Cr3B7O13Br (space group F-43c) was studied in r²SCAN+U, where its maximum local magnetic moment equals 3.16 μB, its saturation magnetization equals 0.00 T and its min(E_non-FM) − EFM equals -16 meV per magnetic atom.